{"formula": "uncovered Ag(100) substrate", "case": "recoil ejection of Ag from the surface, single trajectory, 3.781 eV recoil of the topmost Ag atom along the outward surface normal, 8 Ag–Ag bonds to the substrate, cell area 1.33 nm², T = 0 K", "xc": "r²SCAN molecular dynamics", "instantaneous Ek of Ag in the surface-normal direction at 204.38 fs [eV]": 0.48, "instantaneous Ek of Ag in the surface-normal direction at 264.38 fs [eV]": 0.33}